Simulation summary

Sr3Al2O5Cl2 in I4/mmm by r2SCAN+rVV10 => volumetric mass density 4.47 g/cc, energy relative to competing phases 41 meV/atom, atomization energy per atom 5.73 eV atom⁻¹
rhombohedral TlPd$_{2}$Te$_{3}$ in R-3m, no. 166 by r2SCAN+rVV10 => volumetric mass density 8.04 g/cc, energy relative to competing phases 26 meV/atom, atomization energy per atom 3.50 eV atom⁻¹, DOS at E$_{F}$ 0.02 per eV per atom
RbNi3S3 in Fmmm by DFT-PBE => volumetric mass density 4.02 g/cc, energy relative to competing phases 64 meV/atom, atomization energy per atom 4.01 eV atom⁻¹, DOS at E$_{F}$ 1.10 per eV per atom
trigonal Ba$_{3}$Pt$_{2}$ in P-3m1, no. 164 by r2SCAN+rVV10 => volumetric mass density 6.75 g/cc, energy relative to competing phases 43 meV/atom, atomization energy per atom 4.48 eV atom⁻¹, DOS at E$_{F}$ 0.35 per eV per atom
orthorhombic TbMgNi in Cmcm, no. 63 by DFT (r2SCAN) => volumetric mass density 6.33 g/cc, energy relative to competing phases -10 meV/atom, DOS at E$_{F}$ 0.64 per eV per atom
Na2SrAgH5 in I4/mcm by DFT (r2SCAN) => volumetric mass density 3.41 g/cc, energy relative to competing phases 17 meV/atom, atomization energy per atom 2.39 eV atom⁻¹
half-Heusler MnIrSn by DFT (r2SCAN) => volumetric mass density 10.52 g/cc, energy relative to competing phases 19 meV/atom, atomization energy per atom 4.87 eV atom⁻¹, DOS at E$_{F}$ 0.42 per eV per atom
trigonal PtW$_{6}$Mo$_{12}$Se$_{36}$ in P3m1, no. 156 by r2SCAN+rVV10 => volumetric mass density 7.67 g/cc, energy relative to competing phases 37 meV/atom, atomization energy per atom 4.77 eV atom⁻¹
hexagonal ThAuAl in P-62m, no. 189 by r2SCAN+rVV10 => volumetric mass density 11.26 g/cc, energy relative to competing phases 17 meV/atom, atomization energy per atom 5.32 eV atom⁻¹, DOS at E$_{F}$ 0.46 per eV per atom
tetragonal La$_{9}$Ru$_{4}$In$_{5}$ in I4/mmm, no. 139 by DFT (r2SCAN) => volumetric mass density 7.46 g/cc, energy relative to competing phases -3 meV/atom, atomization energy per atom 4.56 eV atom⁻¹, DOS at E$_{F}$ 0.69 per eV per atom
Ra2BaTiO5 in Ima2 by DFT (r2SCAN) => volumetric mass density 7.12 g/cc, energy relative to competing phases -7 meV/atom, atomization energy per atom 5.75 eV atom⁻¹
cubic LiPt$_{2}$Al in Fm-3m, no. 225 by DFT-PBE => volumetric mass density 12.94 g/cc, energy relative to competing phases -111 meV/atom, atomization energy per atom 4.97 eV atom⁻¹, DOS at E$_{F}$ 0.52 per eV per atom
monoclinic Zr$_{4}$Nb$_{3}$C$_{3}$N$_{5}$ in Cm, no. 8 by DFT (r2SCAN) => volumetric mass density 6.67 g/cc, atomization energy per atom 7.25 eV atom⁻¹, DOS at E$_{F}$ 0.17 per eV per atom
tetragonal Ba$_{3}$Mo$_{4}$Ru$_{2}$P$_{6}$ in I4/mmm, no. 139 by DFT-PBE => volumetric mass density 6.31 g/cc, energy relative to competing phases 36 meV/atom, atomization energy per atom 5.12 eV atom⁻¹, DOS at E$_{F}$ 0.52 per eV per atom
ZnAl2Te4 in I-4 by DFT (r2SCAN) => volumetric mass density 4.81 g/cc, energy relative to competing phases -15 meV/atom, atomization energy per atom 3.11 eV atom⁻¹; vs measured: density = 4.95 g/cm³ (defect chalcopyrite (uncertain))
D019 Fe$_{3}$Sn in P6$_{3}$/mmc, no. 194 by DFT (r2SCAN) => volumetric mass density 8.38 g/cc, energy relative to competing phases 64 meV/atom, atomization energy per atom 4.25 eV atom⁻¹, DOS at E$_{F}$ 0.56 per eV per atom